Calculated properties

Task: estimate the PBEsol result for NbVW2 (space group Fm-3m).
Answer: phonon-limited resistivity at 300 K 5.5 μΩ cm

Task: estimate the PBEsol result for Ta2NbC2 (space group C2/c).
Answer: phonon-limited resistivity at 300 K 16.1 μΩ cm

Task: estimate the r2SCAN result for CuPd2Al4 (space group Cmmm).
Answer: phonon-limited resistivity at 300 K 10.3 μΩ cm

Q: What does r2SCAN give for AgZr2Sn (space group I4/mmm)?
A: The phonon-limited resistivity at 300 K is 38.2 μΩ cm.

Q: What does PBEsol give for BaZnGa3 (space group I-4m2)?
A: The phonon-limited resistivity at 300 K is 22.1 μΩ cm.

Q: What does PBEsol give for Zr4AgAl3 (space group I4/mmm)?
A: The phonon-limited resistivity at 300 K is 32.5 μΩ cm.

Q: What does PBEsol give for Mg4IrCu3 (space group P4/mmm)?
A: The phonon-limited resistivity at 300 K is 9.7 μΩ cm.

Task: estimate the PBEsol result for BaCuInSn2 (space group Imm2) (cell parameters taken from BaPtInSn2).
Answer: phonon-limited resistivity at 300 K 25.5 μΩ cm